Calculated properties

- dried amorphous SiO2, with strained, exposed Si and 1.4 free OH per nm², reaction O-H* + Ru(tmm)(CO)3 → O-Ru(CO)3(tmm·H)* (Ru(tmm)(CO)3 = tricarbonyl(trimethylenemethane)ruthenium) at a full inhibitor layer of aniline (bound by aniline → C6H6N* + H*; 1.4 per nm²), 1.45 nm² cell, gas at 10 Pa: transition-state theory on ωB97M-V//r2SCAN+rVV10 (remark: not checked against measurements; a higher saddle may lie on the way; an unconfirmed saddle; one patch of a glass that a learned potential made; the product can fall back, so it assumes a further step that takes 1 s; the slab has a lower form; with estimated vibrations) log10 of the net rate per site in s⁻¹ at 150 °C, for this reaction in the absence of competing ones -9.7, log10 of the net rate per site in s⁻¹ at 250 °C, for this reaction in the absence of competing ones -8.2, log10 of the net rate per site in s⁻¹ at 350 °C, for this reaction in the absence of competing ones -8.5
- InGaZnO4 (amorphous), O atom (bonded to 1 In and 2 Ga; 3.57 Å from the defect) at an O vacancy (charge +2; the missing O was bonded to 1 In, 1 Ga and 1 Zn; nearest metals Ga at 2.3 Å, In at 2.5 Å, Zn at 2.7 Å, Ga at 2.7 Å and Ga at 3.2 Å): r²SCAN (remark: not checked against measurements; a learned potential made the glass; without the cell's charged background, about 0.2 eV higher per unit of positive charge; with the core hole its sign may differ) O 1s binding energy shift in the initial-state approximation, relative to the O mean in the pristine film 0.45 eV, initial-state chemical shift of the O 1s XPS binding energy from the same atom's defect-free value 0.20 eV